Computed values

When an In atom (bonded to 6 O; 2.99 Å from the defect) at interstitial H (charge -1; as H on metal; nearest metals Ga at 1.5 Å, Ga at 1.7 Å, Ga at 2.9 Å, In at 3.0 Å and In at 3.3 Å) in amorphous In-Ga oxide (In:Ga = 1:1) is calculated with LAK on r²SCAN geometries (remark: such values missed their lab check, which had only other elements; a learned potential made the glass; usually not the lowest form at this charge), the ¹¹⁵In nuclear quadrupole coupling constant (C_Q) is -226 MHz.
We ran RPBE//rev-vdW-DF2 on the reaction Ti(N(CH3)2)3(Cp)* → Ti(N(CH3)2)3* + (Cp)* on Si-terminated C49-TiSi2(021) (axes a < c < b) (remark: this method puts whole depositions too far uphill) and found that its reaction energy at infinite separation of the adsorbed species is 0.01 eV.
When interstitial phosphorus (P_i) diffusion in iridium dioxide in P42/mnm (highest-lying saddle-point configuration for phosphorus migration in the [001] direction, with 4 O and 4 Ir beside the migrating atom) is calculated with DFT-r2SCAN, the shortest P-O interatomic distance is 2.14 Å, the shortest P-Ir interatomic distance is 2.43 Å and the distance between the P atom and the closest O site of the perfect lattice is 1.82 Å.
We ran HSE06 on r²SCAN geometries on an O atom (bonded to 1 Ga and 2 Zn; 3.56 Å from the defect) (the lower in coupling of 2 such) at an O vacancy holding one H (charge +1; as H on metal; the missing O was bonded to 2 Ga and 1 Zn; nearest metals Ga at 1.8 Å, Zn at 2.0 Å, Ga at 2.8 Å, Ga at 3.5 Å and Ga at 3.6 Å) in amorphous gallium zinc oxide with an atomic Ga:Zn ratio of 1:1 (remark: such values missed their lab check; a learned potential made the glass) and found that its ¹⁷O NMR quadrupolar coupling parameter C_Q is 3.91 MHz.
When a tantalum dopant on a hafnium site neighboring a native oxygen interstitial in HZO in Pc (polar orthorhombic phase, Hf and Zr in alternate (001) planes, charge -2, spin 1/2, about C1 symmetry, nucleus: Hf with 8 O at 2.10 to 2.59 Å, 3.32 Å from the atom with the most spin) is calculated with PBEsol on HSE06 geometries (remark: hardly checked against measurements for such a metal; the isotropic part lacks core polarization), the isotropic hyperfine coupling constant of ¹⁷⁷Hf is -5.29 MHz and the dipolar ¹⁷⁷Hf hyperfine coupling constant T (A∥ = a_iso + 2T) is 1.64 MHz.
When atomic H adsorbed on Si-terminated tetragonal WSi2(112) precovered with 5.6 I per nm² (1.24 nm² cell) is calculated with rev-vdW-DF2 (remark: the surface itself rearranges; the layer has a lower arrangement that the search missed; may include a further rebuilding of the surface), the d(H_ads–W_surf), shortest is 1.74 Å.
We ran r²SCAN ΔSCF on r²SCAN+rVV10 geometries on a C atom (bonded to 2 H, O and C) of intact adsorbed EtOH on clean α-Al2O3(1-102) (at a coverage of 0.82/nm²) (remark: not checked against measurements) and found that its shift in C 1s binding energy relative to C bonded to 2 H, O and C in gas-phase ethanol is 0.04 eV, its initial-state part of the C 1s shift (relative to C bonded to 2 H, O and C in gaseous EtOH) is 1.15 eV and its final-state (screening) part of the C 1s shift (relative to C bonded to 2 H, O and C in gaseous EtOH) is -1.11 eV.
When interstitial platinum (Pt_i) diffusion in dimolybdenum carbide in Pbcn (setting with a shortest and b longest) is calculated with RPBE on r²SCAN geometries (remark: not checked against measurements; a lower, disordered structure isn't counted), the migration energy along [001] is 0.90 eV, the migration energy for three-dimensional diffusion is 1.74 eV and the highest saddle-point energy along the Pt diffusion path relative to bulk Pt is 6.31 eV.
When the reaction Ta(CH3)2(NH2)Cl2* → Ta(CH3)2Cl2* + NH2* on N-terminated ε-TaN(10-11) is calculated with harmonic transition-state theory on rev-vdW-DF2 (remark: this method missed its lab check on barriers; a bond is so stretched that an adsorbate may be little more than its pieces), the decadic logarithm of the forward rate coefficient in s⁻¹ at 200 °C is 10.2, the decadic logarithm of the forward rate coefficient in s⁻¹ at 300 °C is 10.7 and the decadic logarithm of the forward rate coefficient in s⁻¹ at 400 °C is 11.1.
When the rupture of the Si–N linkage upon HF2⁻ attack on Si(NH2)3–NH2 (a molecular model of silicon nitride) in aqueous media (no further explicit waters, etchant at 1 mol/L, associative path) is calculated with r²SCAN-D4/SMD//B3LYP-D4 (remark: this method missed its lab check; with so few waters the separated reactants lie too high, so the etchant seems too reactive), the Gibbs energy change ΔG for forming the prereaction complex from the separated reactants at 25 °C is 17.1 kJ/mol, the ΔG_TS1 relative to the sum of the isolated reactants (Si–F bond making, T = 25 °C) is 66.6 kJ/mol, the Gibbs free energy of the first intermediate (adduct) relative to the separated reactants at 25 °C is 0.9 kJ/mol, the ΔG(separated reactants → adduct Int2) at 25 °C is 1.6 kJ/mol, the ΔG_TS2 relative to the free reactants (Si-N breaking, T = 25 °C) is 25.9 kJ/mol and the free energy of the product complex with respect to the isolated reactants at 25 °C is -42.4 kJ/mol.
When Zr(NMe2)4 adsorbed on GaN(0001), with OH on three in four of the top Ga atoms and H2O on the rest (associative (non-dissociative) adsorption at 0.95 nm⁻²) is calculated with r²SCAN+rVV10 (remark: the slab has an unscreened polarization field; the surface is metastable, as it has a lower form; at best metastable, as a reacted form is lower in r2SCAN+rVV10), the surface deformation energy is 0.80 eV, the E(adsorbate in adsorbed geometry) − E(relaxed free adsorbate) is 1.07 eV, the adsorbate-surface interaction energy E_int at the adsorbed geometry is -3.09 eV and the nonlocal correlation contribution to the adsorption energy (dispersion) is -0.89 eV.
We ran r²SCAN with semicore states on an O atom (bonded to 3 Ga at 1.86 to 2.24 Å) in amorphous indium gallium oxide with an atomic In:Ga ratio of 1:5 (defect-free quenched configuration #8) (remark: such values missed their lab check; a learned potential made the glass) and found that its ¹⁷O NMR quadrupolar coupling parameter C_Q is 5.86 MHz.
We ran r²SCAN+rVV10 on initially bare 4H-SiC(11-20) slab + 22.4 O nm⁻² (simulation cell with a 1.07 nm² cross-section parallel to the surface) (remark: a lower structure may exist; a rebuilt layer, which a real surface needn't reach; this method missed its lab check on level shifts) and found that its modification-induced vacuum level shift, measured against the potential deep inside the slab is 1.47 eV.
When the reaction Si-H + HCl → Si-Cl + H2 of one molecule with one Si-H bond in hydrogenated amorphous silicon, with 10% H (modelled as H12Si108) (at one 1.49 Å bond picked for a low transition state, with the attacked Si bonded to H at 1.49, Si at 2.34, Si at 2.36 and Si at 2.37 Å, and the leaving H to 1 Si) is calculated with PBE0-D3(BJ) on r²SCAN+rVV10 geometries (remark: a learned potential made the glass), the calculated gamma-point energy gap of the simulation cell before exposure to the molecule is 2.33 eV, the calculated band gap Eg of the simulation cell (Γ point, pre-reactive complex) is 2.33 eV and the calculated Γ-point electronic gap of the cell in the reaction's final state is 2.31 eV.
When the reaction Si-O + HBr → Si-Br + H-O of one molecule with one Si-O bond in amorphous SiO_x (x = 1.75) in a supercell of composition Si40O70 (one site chosen for a low TS energy: bond length 1.63 Å, Si under attack bound to 3 O and 1 Si, departing O bound to 2 Si, ∠Si–O–Si = 129°) is calculated with r²SCAN+rVV10 (remark: barely checked against measurements; the glass is a bond-switching model; probably about 0.2 eV too low, to judge by coupled cluster on molecules; the highest of 2 saddles), the relative TS energy ΔETS (w.r.t. the gas-phase reactant and guest-free glass) is 0.58 eV and the activation energy relative to the molecule's lowest-energy state next to the bond is 1.01 eV.
When P6_3mc ZnO with a substitutional Y_Zn concentration of 5.9×10²⁰ cm⁻³ (1.39% of Zn sites) (periodically doped with neutral impurities, r2SCAN cell parameters from before doping, excluding SOC) is calculated with DFT-r2SCAN (remark: not checked against measurements), the number of conduction-band electrons per donor is 1.